Computed values

crystal  space group  system  method  remark  highest optical phonon frequency at Γ [cm^-1]
SrLa2S2H4  I4/mmm  on the lattice of SrAc2S2H4  GGA-PBEsol  without LO-TO splitting  946